{"compound": "2H-NbSe2", "space_group": "P63/mmc", "method": "r2SCAN", "luminous transmittance in daylight (200 nm film) [%]": 2, "reflectance (633 nm) [%]": 31, "plasmonic figure of merit −ε′/ε″ at 633 nm": 0.00, "reflectivity difference ΔR between polarisations at λ = 633 nm [points]": 13}